DFT results

Rb$_2$NaH$_2$(BH$_4$) (P3m1) by r2SCAN+rVV10 => formation energy -0.32 eV per atom